Simulation summary

According to HSE06 on r2SCAN+rVV10 geometries, Sr,Mo-codoped polar orthorhombic ZrO2 (Pca2₁) with 3.12% Sr and 3.12% Mo on the cation sites (no applied stress, Zr30SrMoO64 quasirandom supercell (one configuration), homogeneous reversal via polar-spacer layer interchange) has a calculated band-gap energy (at the transition state) of 3.42 eV.
According to r2SCAN+rVV10, polar orthorhombic HfO2 (space group 29) with cation-site Lu at 6.25% and compensating O vacancies on 1.56% of the O sublattice ((001) film, +2% biaxial strain, one Hf30Lu2O63 SQS) (remark: not checked against measurements) has a calculated band-gap energy (counting any defect levels) of 3.83 eV.
According to DFT (r2SCAN), antipolar Pbca-Hf0.5Zr0.5O2 with 3.12% of the host cations replaced by barium and 1.56% of the oxygen sites left vacant to compensate (film constrained in plane to the (001) net of the polar phase, biaxially strained by 0%, own lowest-energy orientation, alloy modeled by one Zr16Hf15BaO63 SQS) (remark: not checked against measurements) has a calculated band-gap energy (counting any defect levels) of 4.39 eV.
According to DFT-PBEsol, lanthanum and tantalum co-doped ZrO2, antipolar orthorhombic phase (Pbca), at 6.25% and 6.25% of cation sites, respectively (film constrained in plane to the (001) net of the polar phase, biaxially strained by 0%, own lowest-energy orientation, alloy modeled by one Zr28La2Ta2O64 SQS) (remark: not checked against measurements) has a calculated band-gap energy (counting any defect levels) of 3.51 eV.
According to DFT-PBEsol, polar orthorhombic ZrO2 (space group 29) with cation-site Be at 3.12% and compensating O vacancies on 1.56% of the O sublattice (film constrained in plane to the (001) net of the polar phase, biaxially strained by -2%, own lowest-energy orientation, alloy modeled by one Zr31BeO63 SQS) (remark: not checked against measurements) has a calculated band-gap energy (counting any defect levels) of 3.52 eV.
According to DFT-PBEsol, rutile TiO2 with 2 Sc for Ti and 1 O vacancy in 24 formula units (lowest arrangement found, stress-free, space group P1) (remark: not checked against measurements) has a calculated band-gap energy of 2.08 eV.
At the HSE06 on r2SCAN+rVV10 geometries level, a bilayer of WSiGeN4 (N-Si-N-W-N-Ge-N from the bottom) in AbBcBbA CbBaBbC stacking (stacking listed bottom to top, anions in uppercase) (remark: not checked against measurements) shows a calculated band-gap energy of 1.72 eV.
At the r2SCAN+rVV10 level, (Li, Al) co-doped layered hexagonal ZnO with 25% Li and 25% Al on the cation sites, layers held flat (cell and ions relaxed to zero stress, single Zn24Li12Al12O48 SQS cell) (remark: the same calculation in HSE06 missed its lab check) shows a calculated band-gap energy (counting any defect levels) of 1.41 eV.
According to DD-PBE0 on r2SCAN+rVV10 geometries, perovskite KNbO3 ((111) film at -2% biaxial strain, space group R3m) (remark: not checked against measurements) has a calculated band-gap energy of 3.58 eV.
According to HSE06 on r2SCAN+rVV10 geometries, C-substituted perovskite SrHfO3 (1 C on Hf sites per 8 formula units) (cell and ions fully relaxed at 0 GPa, P1) (remark: not checked against measurements) has a calculated band-gap energy of 5.93 eV.
According to DD-PBE0 on r2SCAN+rVV10 geometries, (Sb, N) co-doped rutile TiO2 with 1 Sb replacing Ti and 1 N replacing O in 16 formula units (lowest-energy configuration found, zero stress, space group Fmm2) (remark: not checked against measurements) has a calculated band-gap energy of 2.73 eV.
According to DFT (r2SCAN), layered hexagonal (held flat) ZnS with Cd on 16.7% of the cation sites (stress-free, one quasi-random Zn40Cd8S48 cell) (remark: the same calculation in HSE06 missed its lab check) has a calculated band-gap energy (counting any defect levels) of 2.00 eV.
According to optB86b-vdW, a parallel bilayer of GaSe-type AlSe on GaSe in AbbA CaaC stacking (atomic planes listed from the bottom, A/B/C for anions, layers strained to share one in-plane unit cell) (remark: not checked against measurements) has a calculated band-gap energy of 1.60 eV.
According to HSE06 on r2SCAN+rVV10 geometries, magnesium and hafnium co-doped Al0.67Sc0.33N, rocksalt phase, at 4.17% and 4.17% of the cation sites, respectively (cell and ions relaxed to zero stress, single Al28Sc16Hf2Mg2N48 SQS cell) (remark: this method missed its lab check) has a calculated band-gap energy (counting any defect levels) of 2.36 eV.
According to HSE06 on r2SCAN+rVV10 geometries, Sr,Nb-codoped polar orthorhombic HfO2 (Pca2₁) with 3.12% Sr and 6.25% Nb on the cation sites (no applied stress, Hf29Nb2SrO64 quasirandom supercell (one configuration), homogeneous reversal via polar-spacer layer interchange) (remark: another path to the same state is lower) has a calculated band-gap energy (at the transition state) of 5.03 eV.
According to rev-vdW-DF2 with spin-orbit coupling, an AbA–BcB–CaC–BcB–CaC–BcB-stacked 6-layer WSe2 slab (stacking listed bottom to top, anions in uppercase) (remark: not checked against measurements) has a calculated band-gap energy of 0.88 eV.